Calculated properties

rev-vdW-DF2//r²SCAN+rVV10 predicts that the reaction F(g) → F(surface) on (2×2)-O/Ir(111) (¼ ML, fcc hollow) after adsorption of 3.9 F per nm² (surface area of 1.02 nm² per cell) (remark: r2SCAN+rVV10 missed its lab check) has a coverage-averaged reaction energy, 0 → this coverage of -3.67 eV.

HSE06 on r²SCAN+rVV10 geometries gives charge-compensated Y-doped tetragonal HfO2 (P42/nmc) with Y on 6.25% of cation sites and vacancies on 1.56% of O sites (lattice-matched to the polar phase's (001) plane under -3% biaxial strain, own minimum-energy orientation, cation disorder from a single Hf30Y2O63 SQS) (remark: the same calculation in r2SCAN+rVV10 missed its lab check) a total energy relative to the ferroelectric orthorhombic (Pca2_1) film of 3.6 meV per formula unit.

r2SCAN meta-GGA predicts that the recoil ejection of HF from the surface of rearranged form of amorphous HfO2 with F, then modified (added HF: 5.0 per nm²) (entire HF fragment knocked perpendicularly away from the surface, initially held by 1 F–Hf bond with its F atom 2.49 Å lower than the highest atom, lateral cell area 1.19 nm², 0 K) (remark: a learned potential made the glass; on a coarse k-mesh that may miss the band edges) has a theoretical pre-recoil slab bandgap of 4.46 eV.

optB86b-vdW on r²SCAN geometries gives Re diffusion by exchange with a vacancy in PtAl2 (Fm-3m, no. 225) (Al sublattice, paired with V_Al, rich limits at the elemental references or the onset of spontaneous vacancy formation, other compounds not considered) (remark: the same calculation in r2SCAN missed its lab check; a structure wasn't relaxed in its final electronic state; diffusion in real samples may be far faster) an activation energy for diffusion including vacancy formation in the platinum-rich limit of 2.65 eV and an activation energy for diffusion including vacancy formation in the aluminum-rich limit of 3.97 eV.

optB88-vdW//rev-vdW-DF2 predicts that H2O on Mo(110) with 2.9 preadsorbed (CH3)3CN per nm² (in-plane cell area 1.75 nm²) (remark: the same calculation in rev-vdW-DF2 missed its lab check on clean surfaces; the clean surface's cell may differ in width) has a ΔE_ads relative to the clean surface (positive = weaker adsorption) of 0.16 eV.

LAK on r²SCAN geometries predicts that a Zn atom (bonded to 4 O and 1 H; to 4 O without the defect; 2.17 Å from the defect) at an O vacancy with one H 2.4 Å away (charge -1; as H on metal; the missing O was bonded to 1 In and 2 Zn; the metals nearest to the vacant site are Zn at 1.5 Å, Zn at 1.6 Å, In at 2.4 Å, Zn at 2.8 Å and Zn at 2.9 Å) in In-Ga-Zn oxide (amorphous, 5:1:6 metal atomic ratio) (remark: such values missed their lab check; a learned potential made the glass; it may ionize in a larger cell; metals trap two of the electrons, and in HSE06 such forms are almost never as stable as charge +1) has a ⁶⁷Zn quadrupolar coupling constant C_Q of 20.3 MHz.

HSE06 hybrid DFT predicts that Si on Sb's site in BiSbTe3 (P2/m) (an ordered alloy, with the pure elements as reservoirs) (remark: an unsure finite-size correction; not checked against measurements) has an E_form (E_F at midgap) of 0.75 eV, a most stable charge state with the Fermi level at midgap of -1 e, a formation energy (charge +1, Fermi level at VBM) of 0.71 eV and a formation energy (charge -1, Fermi level at VBM) of 1.07 eV.

r²SCAN molecular dynamics gives the recoil ejection of S from the surface of initially bare Cu(110), then modified (added S: 5.6 per nm²) (kick along the outward normal to the S atom, which has 5 S-Cu bonds to the surface and is outermost, 0.72 nm² cell at 0 K, one trajectory after a recoil of 5.351 eV) an elevation of S relative to its starting height at an elapsed time of 9.41 fs of 0.52 angstrom, an elevation of S relative to its starting height at an elapsed time of 20.47 fs of 1.05 angstrom, an elevation of S relative to its starting height at an elapsed time of 34.8 fs of 1.58 angstrom, an elevation of S relative to its starting height at an elapsed time of 50.97 fs of 2.02 angstrom, an elevation of S relative to its starting height at an elapsed time of 75.64 fs of 2.52 angstrom and an elevation of S relative to its starting height at an elapsed time of 109.61 fs of 3.03 angstrom.

transition-state theory with Eckart tunneling on CCSD(T)//ωB97X-D3(BJ) gives gas-phase ligand exchange between TaH2I3 and AlH3 to form TaH3I2 and AlH2I (remark: not checked against measurements; in ωB97M-V at 300 °C it's limited by collisions, so only an upper bound; overstated, as the saddle lies below the reactants; the pair may be trapped as a complex; its basis overbinds saddles with such heavy atoms, so the barrier is probably too low) a log10 of the high-pressure-limit rate constant (cm³ molecule⁻¹ s⁻¹) at 100 °C of -9.4, a log10 of the high-pressure-limit rate constant (cm³ molecule⁻¹ s⁻¹) at 200 °C of -9.4, a log10 of the high-pressure-limit rate constant (cm³ molecule⁻¹ s⁻¹) at 300 °C of -9.3 and a log10 of the high-pressure-limit rate constant (cm³ molecule⁻¹ s⁻¹) at 400 °C of -9.3.

r²SCAN ΔSCF gives an O atom (neighbours Ga at 1.88 Å (which has 4 O), Zn at 1.97 Å (4 O), Zn at 2.01 Å (3 O), Zn at 2.03 Å (4 O); 3.19 Å from the defect) at an O vacancy (charge +2; the missing O was bonded to 2 Ga and 1 Zn; nearest metals Zn at 2.3 Å, Ga at 2.9 Å, Ga at 2.9 Å, Zn at 3.0 Å and Zn at 3.2 Å) in amorphous Ga-Zn mixed oxide with a molar Ga-to-Zn ratio of 1:5 (remark: not checked against measurements; a learned potential made the glass; includes a lasting rearrangement of the glass; without the cell's charged background, about 0.2 eV higher per unit of positive charge) a ΔBE(O 1s) relative to the O mean in the defect-free film of 0.44 eV.

binary-encounter-Bethe (BEB) theory on Hartree-Fock orbitals with an ωB97M-V threshold gives gaseous Zn(EtCp)2 (name: bis(ethylcyclopentadienyl)zinc) (remark: this method missed its lab check) a peak electron-impact TICS of 34.7 Å².

PBE0-D3(BJ) gives the gas-phase reaction Zr(OtBu)4 + H2S → Zr(OtBu)3(SH) + tBuOH (remark: not checked against measurements) a ΔS of reaction at T = 298 K and p = 1 bar of 16 J/(mol K).

RPBE on rescaled r²SCAN geometries predicts that a free-standing (100) slab, 0.66 nm thick, of TaN (Fm-3m, no. 225) (3 atomic layers thick, [001] transport direction, T = 300 K) (remark: not checked against measurements) has a ballistic conductance per unit width of 14.3 G₀/nm, a ballistic conductance per unit area of 1.66 ×10¹⁵ S/m², an area-normalized ballistic conductance relative to bulk of 1.14 and a fraction of bulk conductivity at the same constant scattering time of 0.781.

optB86b-vdW on r²SCAN geometries predicts that a substitutional Ir impurity at the Hf site in HfC (Fm-3m, no. 225) (remark: not checked against measurements) has a dissolution energy of Ir with elemental bulk Ir and Hf as reference states of 4.51 eV.

DFT (PBEsol) predicts that the band of the torsion of OH bonded to Ga (one mode per cell) at the reacting site before the step O-H* + HfCl4 → O-HfCl3* + HCl on InGaZnO4 (amorphous, surface OH: 6.9 nm⁻²) (in-plane cell area of 1.2 nm²) (remark: such values missed their lab check in r2SCAN+rVV10; one small patch, and a learned potential made the glass) has an ω_harm of 576 cm-1.

DD-r²SCAN gives a complex of H in an interstitial position and a substitutional O impurity at the N site in wurtzite GaN (P63mc, no. 186) (net spin moment: 1 μB for charge +1, 0 μB for charge 0, metastable defect configuration for charge 0) (remark: one charge is never the lowest (negative U); the pair isn't bound at some charges) a trap level E_t − E_v (+/0) of 3.28 eV and a donor ionization energy (+/0) of 0.41 eV.